Calculated properties

Y2Ru2Ge in C2/c by DFT (r2SCAN) → atomic volume 20.1 Å^3/atom
NaTl3Se2 in C2/m by r2SCAN+rVV10 → atomic volume 31.2 Å^3/atom
ZrTa3Ga2 intermetallic in Fmm2 by DFT (r2SCAN) → atomic volume 17.5 Å^3/atom
K3LiCr2Cl9 in P-3m1 by r2SCAN+U → atomic volume 23.7 Å^3/atom
Fe3RhPd4 in Pmma by DFT (r2SCAN) → atomic volume 13.9 Å^3/atom
MnAl in I41/amd by DFT (r2SCAN) → atomic volume 13.9 Å^3/atom
NaMoSi2O6 in C2/c by r2SCAN+U → atomic volume 11.1 Å^3/atom
Mg2Au6Sn intermetallic in C2/m by DFT (r2SCAN) → atomic volume 18.3 Å^3/atom
NaCa2PaSe4 in P2/m by r2SCAN+rVV10 → atomic volume 25.7 Å^3/atom
PbCdIn2I6 in R3 by r2SCAN+rVV10 → atomic volume 41.7 Å^3/atom
SrNiPdZn intermetallic in R3m by DFT (r2SCAN) → atomic volume 20.7 Å^3/atom
Hf2AgAu intermetallic in P4mm by DFT (r2SCAN) → atomic volume 19.3 Å^3/atom
BaScZn4 intermetallic in P6/mmm by DFT (r2SCAN) → atomic volume 22.3 Å^3/atom
YZrIr2Ga4 intermetallic in Amm2 by DFT (r2SCAN) → atomic volume 17.4 Å^3/atom
niobium palladium selenide Nb2Pd3Se8 in Pbam by DFT (r2SCAN) → atomic volume 23.4 Å^3/atom
BaSr4Au2 intermetallic in P21/m by DFT (r2SCAN) → atomic volume 41.3 Å^3/atom